DFT results

perovskite SrTiO3 with 1 Ba for Sr and 1 Zr for Ti in 8 formula units, one quasi-random cell, stress-free, space group R3, pseudocubic axes a ≤ b ≤ c, single domain at 0 K and fixed strain
functional: GGA-PBEsol
remark: the same calculation in r2SCAN+rVV10 missed its lab check; seems to include a switch that may be irreversible; the cell is polar, so this may be a frozen ferroelectric's response; omits the quantum motion that keeps real SrTiO3 non-polar
differential permittivity along c averaged over fields from −1 to +1 MV/cm: 240
dielectric polarization induced by a c-axis bias of 1 MV/cm of the stiffer polarity: 5.78 μC/cm²
stored energy density at 1 MV/cm along c (stiffer field polarity): 2.68 J/cm³
P(1 MV/cm) − P(0) along c in the softer sense: 36.63 μC/cm²
stored energy density W at E = 1 MV/cm (E ∥ c, softer sense): 9.57 J/cm³

perovskite SrZrO3 with 1 Zn for Zr and 2 Ta for Zr in 8 formula units, lowest arrangement found, stress-free, space group P-1, pseudocubic axes a ≤ b ≤ c, single domain at 0 K and fixed strain
functional: DFT-LDA
remark: not checked against measurements
differential permittivity along b averaged over fields from −1 to +1 MV/cm: 38.9
induced polarization ΔP along b at E = 1 MV/cm: 3.36 μC/cm²
b-axis energy storage density (ESD) at 1 MV/cm: 1.66 J/cm³

Ba4Ti3O10 member of the Ruddlesden-Popper homologous series, stress-free, space group Fmm2, the ideal Ruddlesden-Popper cell's axes a ≤ b, single domain at 0 K and fixed strain
functional: GGA-PBEsol
remark: the same calculation in r2SCAN+rVV10 missed its lab check; seems to include a switch that may be irreversible; the cell is polar, so this may be a frozen ferroelectric's response
differential permittivity along b averaged over fields from −1 to +1 MV/cm: 241
induced polarization ΔPb at 1 MV/cm (E ∥ b, polarity with the weaker response): 4.21 μC/cm²
charged energy density for a b-axis field of 1 MV/cm with the dielectrically stiffer polarity: 1.98 J/cm³
electric-field-induced polarisation under 1 MV/cm in the more polarisable sense of the b axis: 38.33 μC/cm²
stored energy density at 1 MV/cm along the b axis for the softer field polarity: 3.16 J/cm³

perovskite BaTiO3 with 6 La for Ba and 6 Al for Ti in 8 formula units, one quasi-random cell, stress-free, space group Ama2, pseudocubic axes a ≤ b ≤ c, single domain at 0 K and fixed strain
functional: r²SCAN+rVV10 with PBEsol's Born charges and ε∞
remark: not checked against measurements
differential permittivity along a averaged over fields from −1 to +1 MV/cm: 39.0
induced polarization along the a axis at E = 1 MV/cm: 3.36 μC/cm²
ESD at 1 MV/cm along a: 1.69 J/cm³

NaTaO3 in its perovskite form, (110) film at -2% biaxial strain, space group Pnma, pseudocubic axes a ≤ b, single domain at 0 K and fixed strain
functional: GGA-PBEsol
remark: the same calculation in r2SCAN+rVV10 missed its lab check; the soft mode is very sensitive to the pseudopotentials
out-of-plane dielectric constant between fields of ±1 MV/cm: 168
out-of-plane polarization change ΔP⊥ under an applied field of 1 MV/cm: 14.80 μC/cm²
out-of-plane energy storage density at 1 MV/cm: 6.45 J/cm³

anatase-based superlattice with TiO2 and SnO2 layers parallel to the (001) plane, 5 and 1 cation planes in turn, stress-free, space group I-4m2, the ideal anatase cell's axes a ≤ b, single domain at 0 K and fixed strain
functional: GGA-PBEsol
remark: the same calculation in r2SCAN+rVV10 missed its lab check
out-of-plane εr between E = ±1 MV/cm: 21.3
P(1 MV/cm) − P(0) normal to the layers: 1.80 μC/cm²
energy storage density at 1 MV/cm perpendicular to the layers: 0.90 J/cm³

anatase polymorph of TiO2 with substitution of 1 Ti by Sb and 1 O by N in every 16 formula units, lowest arrangement found, stress-free, space group Pm, the ideal anatase cell's axes a ≤ b, single domain at 0 K and fixed strain
functional: r²SCAN+rVV10 with PBEsol's Born charges and ε∞
remark: this method missed its lab check
differential permittivity along b averaged over fields from −1 to +1 MV/cm: 53.0
induced polarization ΔPb at 1 MV/cm (E ∥ b, polarity with the weaker response): 4.60 μC/cm²
charged energy density for a b-axis field of 1 MV/cm with the dielectrically stiffer polarity: 2.29 J/cm³
electric-field-induced polarisation under 1 MV/cm in the more polarisable sense of the b axis: 4.61 μC/cm²
stored energy density at 1 MV/cm along the b axis for the softer field polarity: 2.30 J/cm³

rutile-type TiO2 with 2 Al and 1 Mo substituted on the Ti sublattice per 8-formula-unit cell, lowest arrangement found, stress-free, space group Imm2, the ideal rutile cell's axes a ≤ b, single domain at 0 K and fixed strain
functional: DFT-LDA
remark: the same calculation in r2SCAN+rVV10 missed its lab check; functionals give different space groups; the cell is polar, so this may be a frozen ferroelectric's response; undoped rutile TiO2 comes out much too soft
differential permittivity along b averaged over fields from −1 to +1 MV/cm: 102
induced polarization ΔPb at 1 MV/cm (E ∥ b, polarity with the weaker response): 8.18 μC/cm²
charged energy density for a b-axis field of 1 MV/cm with the dielectrically stiffer polarity: 3.72 J/cm³
electric-field-induced polarisation under 1 MV/cm in the more polarisable sense of the b axis: 9.68 μC/cm²
stored energy density at 1 MV/cm along the b axis for the softer field polarity: 4.75 J/cm³

Hf-substituted perovskite BaZrO3 (4 Hf on Zr sites per 8 formula units), one quasi-random cell, stress-free, space group P2/m, pseudocubic axes a ≤ b ≤ c, single domain at 0 K and fixed strain
functional: GGA-PBEsol
remark: not checked against measurements; its symmetry isn't settled
differential permittivity along b averaged over fields from −1 to +1 MV/cm: 49.2
induced polarization ΔP along b at E = 1 MV/cm: 4.27 μC/cm²
b-axis energy storage density (ESD) at 1 MV/cm: 2.13 J/cm³

rock-salt MgO with 1 Hf for Mg and 1 Mg vacancy in 16 formula units, lowest arrangement found, stress-free, space group I4/mmm, pseudocubic axes a ≤ b ≤ c, single domain at 0 K and fixed strain
functional: GGA-PBEsol
remark: not checked against measurements; r2SCAN+rVV10 misses the rise in permittivity seen in real (Be,Mg)O films
differential permittivity along c averaged over fields from −1 to +1 MV/cm: 12.0
induced polarization along c at 1 MV/cm: 0.98 μC/cm²
volumetric capacitive energy density at 1 MV cm⁻¹ along c: 0.49 J/cm³

Sn-substituted perovskite SrHfO3 (2 Sn on Hf sites per 8 formula units), one quasi-random cell, stress-free, space group P21/m, pseudocubic axes a ≤ b ≤ c, single domain at 0 K and fixed strain
functional: GGA-PBEsol
remark: not checked against measurements
differential permittivity along a averaged over fields from −1 to +1 MV/cm: 27.2
induced polarization along the a axis at E = 1 MV/cm: 2.32 μC/cm²
ESD at 1 MV/cm along a: 1.16 J/cm³